NaAg2BiBr6 [R3] | hybrid DFT (HSE06) | calculated widest band gap in the vicinity of the Fermi level 3.615 eV | calculated E_gap (HOMO-LUMO) 3.615 eV
Ba3W2O9 [R-3c], arsenic on the tungsten site (As_W), 1 in 4 | DFT (LDA) | net spin magnetisation per cell 0.999 Bohr magnetons | maximum site-projected spin moment 0.165 Bohr magnetons
La2Pd6B (0001) surface [R-3m], 10.3 Å film | DFT (r2SCAN) | average nearest-neighbor distance ⟨dNN⟩ 2.331 Å | extent of the slab's atomic coordinates along the surface normal 8.142 Å | shortest interatomic distance 2.127 Å
Sr2As (100) surface [I4/mmm], 9.5 Å film | DFT-PBEsol | E_surf 0.42 J/m²
SrRuSi3 [I4mm] | hybrid DFT (HSE06) | near-Fermi-level density of states (DOS, window half-width ≈ 0.4 eV) 0.400 states/eV per atom
Ba4Zn2In (11-20) surface [R-3m], 8.6 Å film | HISS (remark: doubtful: it includes the strain energy of another functional's geometry) | E_surf 0.40 J/m²
AuNbS3 [P2_1/m] | rVV10 | wavenumber of the lowest-lying optical phonon at the Brillouin zone centre (negative if imaginary) 29.63 1/cm
InGa3N2As2 [Pm], neutral vacant gallium site (Va_Ga) (site 1 of 3), 32-atom cell | DFT (r2SCAN) | near-Fermi-level density of states (DOS, window half-width ≈ 0.4 eV) 0.125 states/eV per atom
yttrium hexaboride [Pm-3m], bismuth on the yttrium site (Bi_Y), 1 in 8 | DFT (LDA) | near-Fermi-level density of states (DOS, window half-width ≈ 0.4 eV) 0.189 states/eV per atom
YRuGa5 [P4/mmm], neutral helium in an interstitial position (He_i), 28-atom cell | DFT-PBEsol | near-Fermi-level density of states (DOS, window half-width ≈ 0.4 eV) 0.322 states/eV per atom
YAgS2 (110) surface [C2/m], 11.5 Å film | HISS+SOC | valence band maximum below the vacuum level 6.35 eV
Sr3Zn3Cd2InGa6 [C2] | SOGGA11 (remark: doubtful: it includes the strain energy of another functional's geometry) | mixing enthalpy with respect to Imm2 SrZnInGa2 and Imm2 SrZnCdGa2 -0.305 meV per atom